Calculated properties

| Formula | Symmetry | Method | Calculated band gap [eV] | measured |
|---|---|---|---|---|
| AlN | P6̄m2 | HSE06@PBE | 1.27 | AlN (wurtzite, P63mc): band gap 6.2 eV (300 K, direct) |